First-principles data

Calculations on In on Si's site next to interstitial Si in diamond cubic Si (space group Fd-3m) (in its lowest form at each charge) with HSE06 (remark: a charge isn't stable at this strain) yield a transition level above the valence band top at -2% biaxial strain in the (001) plane in the most favourable orientation (+1/0) of 0.947 eV, a transition level above the valence band top at +2% biaxial strain in the (001) plane in the most favourable orientation (+1/0) of 0.906 eV and a transition level above the valence band top at +1% strain under uniaxial stress along [110] in the most favourable orientation (+1/0) of 1.068 eV.